First-principles data

compound	system	functional	remark	e²qQ/h for ⁶⁹Ga [MHz]	net unpaired spin inside the atomic Voronoi polyhedron [electrons]
monoclinic Ga2O3	point defect C(i), charge +1, spin 1/2, about C1 symmetry, nucleus: Ga with 6 O at 1.91 to 2.10 Å, 2.76 Å from the atom with the most spin	PBEsol on HSE06 geometries	this charge is never the stable one	14.4	0.011
GaN	point defect Rh(Ga), charge +1, spin 1/2, about C1 symmetry, nucleus: Ga with 4 N at 1.93 to 1.97 Å, 3.19 Å from the atom with the most spin	r2SCAN on HSE06 geometries	-	11.1	-0.001